DFT results

Calculations on Cd3HgSe4 (P-43m) with PBE yield a calculated smallest direct gap of 0.200 eV.